Within derived from HSE06, and from the study of a defect (r²SCAN, against HSE06's band edges), Cr on Au's site in Au3ScO6 [R-3m] is found to have an absolute energy offset of the chromium acceptor level from the closer of the valence and conduction band edges of 0.64 eV.